First-principles data

Formula & Space group & Theory & Result \\
\hline
K$_2$GeSe$_3$ & C2/m & r2SCAN+rVV10 shifted to the HSE06 gap & refractive index at 589 nm (along b) 2.19; refractive index at 589 nm (at 50° from a) 2.26; refractive index at 589 nm (at 16° from c) 2.29 \\
C$_{14}$H$_{15}$N$_3$O$_4$S & P$\bar{1}$ & r2SCAN+rVV10 shifted to the HSE06 gap & refractive index at 589 nm (at 36° from b) 1.81; refractive index at 589 nm (at 21° from c) 1.90; refractive index at 589 nm (nearly perpendicular to the bc plane) 1.97 \\